Simulation summary

TiIrCoPt in F-43m, cubic | WC | net spin moment 0.4 μB/atom